formula; system; theory; remark; adsorption energy E_ads (negative = bound) [eV]
SiH2Cl2* on Co/Si-terminated CoSi(100) with Si* preadsorbed at 13.7 nm⁻²; 1.17 nm² cell; r2SCAN+rVV10//rev-vdW-DF2; "the same calculation in rev-vdW-DF2 missed its lab check on clean surfaces; the slab's lower magnetic state isn't used"; -0.41
SiH2I2 adsorbed on Si-terminated Mo3Si(110) precovered with 7.4 Br per nm²; 1.35 nm² cell; r2SCAN+rVV10//rev-vdW-DF2; the same calculation in rev-vdW-DF2 missed its lab check on clean surfaces; -0.45